Simulation summary

| Formula | Space group | System | Functional | Remark | Shortest N-O distance [Å] | Shortest N-Ru distance [Å] | Distance of N from the nearest ideal O site [Å] | Length of N's hop [Å] |
|---|---|---|---|---|---|---|---|---|
| tetragonal RuO₂ | P4₂/mnm, #136 | diffusion of interstitial N, in its stable configuration N displaces O and occupies its site, at the highest-energy transition state for 3D diffusion, N coordinated by 2 O and 2 Ru | r2SCAN | run without spin, though r2SCAN would give the crystal moments | 1.73 | 1.87 | 1.28 | 1.42 |